Simulation summary

According to r²SCAN+rVV10 with HSE06 band edges, P41212 TeO2(101) on I4/mmm Ba2SnO4(001) has a conduction band offset E_c(TeO₂) − E_c(Ba₂SnO₄) of -0.208 eV.
At the r²SCAN+rVV10 with HSE06 band edges level, cubic Li₃Sb(100) with a tetragonal FeF₂(001) overlayer shows a conduction band offset E_c(FeF₂) − E_c(Li₃Sb) of 0.498 eV.
According to r²SCAN+rVV10 with HSE06 band edges, trigonal CaZn₂As₂(10-11) with a hexagonal ZnO(10-10) overlayer has a conduction band offset E_c(ZnO) − E_c(CaZn₂As₂) of -1.27 eV.
At the r²SCAN+rVV10 with HSE06 band edges level, Cmc21 Ag5SbS4(010) on Fd-3m C(111) shows a conduction band offset E_c(Ag₅SbS₄) − E_c(C) of -2.47 eV.
At the r²SCAN+rVV10 with HSE06 band edges level, rhombohedral InF₃(01-12) with an orthorhombic BaAu₂P₄(001) overlayer shows a conduction band offset E_c(BaAu₂P₄) − E_c(InF₃) of -0.277 eV.
At the r²SCAN+rVV10 with HSE06 band edges level, hexagonal InGaO₃(11-20) with a cubic PtAs₂(100) overlayer shows a conduction band offset E_c(PtAs₂) − E_c(InGaO₃) of 0.142 eV.
According to r²SCAN+rVV10 with HSE06 band edges, cubic Cu₃VS₄(100) with a rhombohedral KPrO₂(10-14) overlayer (remark: 4f levels left out) has a conduction band offset E_c(KPrO₂) − E_c(Cu₃VS₄) of 2.27 eV.